Relaxed structures from a DFT study of these cases:
- interstitial C in Zr4Al3 (P6/mmm)
- off-center C on Zr's site in Zr4Al3 (P6/mmm)
- C at a vacancy of Al near Al on Zr's site in Zr4Al3 (P6/mmm)
- off-center C on Al's site in Zr4Al3 (P6/mmm)
- interstitial C next to a vacancy of Al in Zr4Al3 (P6/mmm)

They can include metastable forms and reference structures, such as a clean host or a free molecule. Learned potentials proposed many of the starting structures, and made any amorphous part.

A periodic cell (Al80CZr108), relaxed in r2SCAN:
189
Lattice="0 0 16.1512 16.3255 0 0 -8.1627 14.1383 0" pbc="T T T"
Al 2.705 0.002 0
Al 8.179 0.011 0
Al 13.724 0.114 0
C -0.89 1.541 0
Al 1.202 2.31 0
Al 4.053 2.347 0
Al 6.795 2.359 0
Al 9.538 2.364 0
Al 12.27 2.399 0
Al -0.05 4.712 0
Al 5.422 4.709 0
Al 10.862 4.729 0
Al -4.091 7.086 0
Al -1.364 7.097 0
Al 1.346 7.06 0
Al 4.064 7.061 0
Al 6.789 7.067 0
Al 9.51 7.074 0
Al -2.719 9.439 0
Al 2.722 9.433 0
Al 8.159 9.43 0
Al -6.801 11.78 0
Al -4.084 11.787 0
Al -1.353 11.792 0
Al 1.374 11.797 0
Al 4.104 11.802 0
Al 6.808 11.797 0
Zr -0.005 0.009 1.429
Zr 5.441 0.005 1.402
Zr 10.934 0.026 1.394
Zr 2.674 4.682 1.394
Zr 8.149 4.716 1.401
Zr -2.761 4.781 1.397
Zr -5.445 9.432 1.402
Zr 0.004 9.439 1.401
Zr 5.438 9.428 1.402
Zr 2.702 1.56 2.69
Zr 8.165 1.575 2.688
Zr 13.628 1.575 2.665
Zr -0.015 3.123 2.665
Zr 5.431 3.138 2.685
Zr 10.902 3.144 2.681
Zr -0.011 6.269 2.681
Zr 5.432 6.28 2.689
Zr 10.883 6.286 2.691
Zr -2.722 7.856 2.691
Zr 2.717 7.854 2.688
Zr 8.155 7.856 2.692
Zr -2.719 11.004 2.692
Zr 2.73 11.003 2.685
Zr 8.167 10.984 2.697
Zr -5.433 12.558 2.697
Zr 0.009 12.574 2.689
Zr 5.461 12.578 2.69
Zr 0.001 -0.001 4.024
Zr 5.443 -0.001 3.979
Zr 10.895 0.008 3.974
Zr -2.721 4.714 3.968
Zr 2.708 4.707 3.974
Zr 8.16 4.711 3.978
Zr -5.441 9.424 3.982
Zr 0.003 9.427 3.978
Zr 5.442 9.424 3.979
Al 8.167 0.002 5.381
Al 13.608 0.003 5.379
Al -1.36 2.356 5.377
Al 1.356 2.355 5.379
Al 4.078 2.355 5.381
Al 6.802 2.356 5.379
Al 9.527 2.357 5.378
Al 12.249 2.356 5.374
Al -0.002 4.708 5.374
Al 5.438 4.711 5.38
Al 10.886 4.712 5.379
Al -4.081 7.068 5.382
Al -1.361 7.067 5.379
Al 1.358 7.066 5.378
Al 4.078 7.067 5.381
Al 6.799 7.066 5.381
Al 9.522 7.067 5.384
Al -2.718 9.425 5.384
Al 2.721 9.426 5.379
Al 8.163 9.422 5.386
Al -6.799 11.777 5.389
Al -4.078 11.78 5.386
Al -1.356 11.783 5.381
Al 1.364 11.784 5.38
Al 4.084 11.784 5.381
Al 6.803 11.779 5.388
Al -5.44 14.137 5.388
Zr -0.002 0.004 6.8
Zr 5.443 0.001 6.784
Zr 10.885 0.001 6.783
Zr -2.72 4.711 6.782
Zr 2.719 4.712 6.783
Zr 8.163 4.711 6.784
Zr -5.44 9.423 6.786
Zr 0.002 9.425 6.784
Zr 5.441 9.425 6.784
Zr 2.724 1.574 8.076
Zr 8.165 1.572 8.076
Zr 13.602 1.574 8.076
Zr -0.001 3.146 8.076
Zr 5.443 3.143 8.076
Zr 10.886 3.141 8.076
Zr 0 6.281 8.076
Zr 5.44 6.282 8.076
Zr 10.886 6.28 8.076
Zr -2.719 7.851 8.076
Zr 2.719 7.853 8.076
Zr 8.162 7.851 8.076
Zr -2.717 10.995 8.076
Zr 2.72 10.996 8.076
Zr 8.163 10.99 8.076
Zr -5.437 12.564 8.076
Zr 0.003 12.568 8.076
Zr 5.438 12.566 8.076
Zr -0.002 0.004 9.351
Zr 5.443 0.001 9.367
Zr 10.885 0.001 9.368
Zr -2.72 4.711 9.369
Zr 2.719 4.712 9.368
Zr 8.163 4.711 9.367
Zr -5.44 9.423 9.365
Zr 0.002 9.425 9.367
Zr 5.441 9.425 9.367
Al 8.167 0.002 10.77
Al 13.608 0.003 10.772
Al -1.36 2.356 10.774
Al 1.356 2.355 10.772
Al 4.078 2.355 10.771
Al 6.802 2.356 10.772
Al 9.527 2.357 10.774
Al 12.249 2.356 10.777
Al -0.002 4.708 10.777
Al 5.438 4.711 10.771
Al 10.886 4.712 10.772
Al -4.081 7.068 10.769
Al -1.361 7.067 10.772
Al 1.358 7.066 10.774
Al 4.078 7.067 10.77
Al 6.799 7.066 10.77
Al 9.522 7.067 10.767
Al -2.718 9.425 10.767
Al 2.721 9.426 10.772
Al 8.163 9.422 10.765
Al -6.799 11.777 10.762
Al -4.078 11.78 10.765
Al -1.356 11.783 10.77
Al 1.364 11.784 10.771
Al 4.084 11.784 10.771
Al 6.803 11.779 10.763
Al -5.44 14.137 10.763
Zr 0.001 -0.001 12.127
Zr 5.443 -0.001 12.172
Zr 10.895 0.008 12.177
Zr -2.721 4.714 12.183
Zr 2.708 4.707 12.177
Zr 8.16 4.711 12.173
Zr -5.441 9.424 12.169
Zr 0.003 9.427 12.173
Zr 5.442 9.424 12.172
Zr 2.702 1.56 13.462
Zr 8.165 1.575 13.463
Zr 13.628 1.575 13.486
Zr -0.015 3.123 13.486
Zr 5.431 3.138 13.466
Zr 10.902 3.144 13.47
Zr -0.011 6.269 13.47
Zr 5.432 6.28 13.463
Zr 10.883 6.286 13.461
Zr -2.722 7.856 13.461
Zr 2.717 7.854 13.463
Zr 8.155 7.856 13.46
Zr -2.719 11.004 13.46
Zr 2.73 11.003 13.466
Zr 8.167 10.984 13.454
Zr -5.433 12.558 13.454
Zr 0.009 12.574 13.463
Zr 5.461 12.578 13.462
Zr -0.005 0.009 14.722
Zr 5.441 0.005 14.75
Zr -5.445 9.432 14.749
Zr 5.438 9.428 14.75
Zr 10.934 0.026 14.757
Zr 2.674 4.682 14.757
Zr 8.149 4.716 14.751
Zr -2.761 4.781 14.755
Zr 0.004 9.439 14.751

A periodic cell (Al80CZr108), relaxed in r2SCAN:
189
Lattice="0 0 16.1512 16.3255 0 0 -8.1627 14.1383 0" pbc="T T T"
Al 2.734 -0.001 0
Al 8.168 0.004 0.003
Al 13.648 0.039 0.004
Al 1.305 2.338 0.004
Al 4.058 2.358 0.001
Al 6.8 2.357 0.003
Al 9.539 2.357 0.013
Al 12.281 2.374 0.043
Al -0.033 4.69 0.043
Al 5.436 4.709 0.002
Al 10.851 4.717 0.03
Al -4.104 7.108 0.029
Al -1.348 7.1 0.03
Al 1.352 7.055 0.013
Al 4.075 7.066 0.003
Al 6.796 7.067 0.002
Al 9.51 7.071 0.009
Al -2.716 9.438 0.009
Al 2.721 9.427 0.003
Al 8.156 9.422 0.002
Al -6.799 11.776 0
Al -4.075 11.786 0.002
Al -1.356 11.786 0.002
Al 1.366 11.785 0.002
Al 4.092 11.803 0.001
Al 6.796 11.77 0
Zr 5.447 0.004 1.402
Zr 10.888 0.005 1.4
Zr 2.714 4.711 1.4
Zr 8.155 4.713 1.405
Zr -5.448 9.436 1.406
Zr 0.004 9.433 1.405
Zr 5.436 9.423 1.402
Zr -8.137 14.094 1.386
Zr -2.753 4.768 1.482
Zr 2.71 1.573 2.684
Zr 8.157 1.571 2.695
Zr 13.589 1.566 2.701
Zr 5.439 3.143 2.691
Zr 10.88 3.141 2.703
Zr 0.012 3.153 2.701
Zr 0.002 6.287 2.703
Zr 5.439 6.284 2.693
Zr 10.873 6.29 2.706
Zr -2.721 7.867 2.706
Zr 2.724 7.859 2.695
Zr 8.155 7.857 2.696
Zr -2.719 11.004 2.696
Zr 2.721 10.999 2.691
Zr 8.161 11.001 2.689
Zr -5.444 12.571 2.689
Zr 0.001 12.57 2.693
Zr 5.445 12.577 2.684
Zr 0 0 3.964
Zr 5.442 0.002 3.982
Zr 10.891 0.006 3.979
Zr -2.724 4.718 4.003
Zr 2.712 4.71 3.979
Zr 8.156 4.714 3.985
Zr -5.445 9.43 3.984
Zr 0.002 9.432 3.985
Zr 5.44 9.426 3.982
Al 2.721 0 5.379
Al 8.162 0.001 5.385
Al 13.605 -0.001 5.377
Al -1.359 2.354 5.371
Al 1.361 2.355 5.377
Al 4.08 2.356 5.381
Al 6.8 2.356 5.386
Al 9.519 2.356 5.385
Al 12.24 2.354 5.384
Al 0.004 4.715 5.384
Al 5.439 4.713 5.384
Al 10.875 4.716 5.387
Al -4.087 7.078 5.388
Al -1.359 7.078 5.387
Al 1.362 7.072 5.385
Al 4.081 7.07 5.385
Al 6.799 7.07 5.385
Al 9.519 7.072 5.388
Al -2.722 9.431 5.388
Al 2.722 9.428 5.386
Al 8.161 9.427 5.384
Al -6.803 11.783 5.379
Al -4.082 11.784 5.384
Al -1.36 11.785 5.385
Al 1.362 11.784 5.384
Al 4.082 11.783 5.381
Al 6.802 11.782 5.379
Zr 5.441 0 6.786
Zr -2.722 4.715 6.764
Zr 2.724 4.714 6.785
Zr 8.159 4.713 6.788
Zr -5.444 9.429 6.788
Zr 0.002 9.429 6.788
Zr 5.442 9.426 6.786
Zr -8.161 14.136 6.771
Zr 2.719 14.136 6.785
Zr 13.604 1.561 8.049
Zr 0.008 3.137 8.049
Zr 2.722 1.57 8.07
Zr 8.162 1.569 8.077
Zr 5.442 3.141 8.076
Zr 10.88 3.14 8.068
Zr 0.003 6.286 8.068
Zr 5.44 6.282 8.078
Zr 10.878 6.283 8.071
Zr -2.718 7.859 8.071
Zr 2.723 7.854 8.077
Zr 8.16 7.854 8.075
Zr -2.719 10.999 8.075
Zr 2.722 10.996 8.076
Zr 8.162 10.996 8.073
Zr -5.441 12.568 8.073
Zr 0.002 12.568 8.078
Zr 5.442 12.566 8.07
Zr -2.71 4.694 9.323
Zr 2.722 4.709 9.369
Zr 8.166 4.711 9.368
Zr -5.442 9.426 9.366
Zr 0 9.422 9.368
Zr 5.442 9.423 9.365
Zr -8.158 14.131 9.351
Zr -2.719 14.136 9.365
Zr 2.723 14.136 9.369
Al -1.355 2.347 10.669
Al 12.245 2.358 10.744
Al -0.002 4.713 10.744
Al 1.367 2.348 10.754
Al 4.086 2.353 10.768
Al 6.803 2.354 10.768
Al 9.521 2.355 10.766
Al 5.446 4.71 10.768
Al 10.874 4.714 10.753
Al -4.092 7.087 10.756
Al -1.356 7.078 10.753
Al 1.363 7.07 10.766
Al 4.083 7.068 10.769
Al 6.803 7.067 10.769
Al 9.52 7.069 10.765
Al -2.72 9.428 10.765
Al 2.723 9.423 10.768
Al 8.163 9.423 10.765
Al -6.8 11.778 10.765
Al -4.079 11.78 10.765
Al -1.359 11.78 10.769
Al 1.36 11.777 10.768
Al 4.082 11.776 10.768
Al 6.804 11.776 10.766
Al -5.437 14.133 10.766
Al 0 14.136 10.769
Al 5.446 14.128 10.754
Zr -2.755 4.773 12.114
Zr 2.728 4.718 12.172
Zr 8.168 4.706 12.174
Zr -5.442 9.427 12.17
Zr 0.003 9.417 12.174
Zr 5.443 9.421 12.171
Zr -8.154 14.124 12.162
Zr -2.718 14.135 12.171
Zr 2.712 14.134 12.172
Zr 13.574 1.485 13.424
Zr 0.09 3.126 13.424
Zr 2.741 1.553 13.465
Zr 8.166 1.571 13.463
Zr 5.441 3.138 13.462
Zr 10.844 3.148 13.47
Zr 0.015 6.32 13.47
Zr 5.446 6.28 13.462
Zr 10.89 6.267 13.467
Zr -2.71 7.841 13.467
Zr 8.166 7.849 13.461
Zr 2.719 7.852 13.463
Zr -2.718 10.99 13.461
Zr 2.724 10.995 13.462
Zr 8.166 10.993 13.459
Zr 5.448 12.54 13.465
Zr -5.441 12.563 13.459
Zr 0.001 12.562 13.462
C -1.964 3.402 13.586
Zr -8.126 14.075 14.742
Zr 5.449 0.001 14.752
Zr 10.883 0.007 14.758
Zr 2.715 4.717 14.758
Zr 8.16 4.709 14.75
Zr -5.443 9.427 14.752
Zr 0.005 9.426 14.75
Zr 5.438 9.419 14.752
Zr -2.785 4.824 14.896
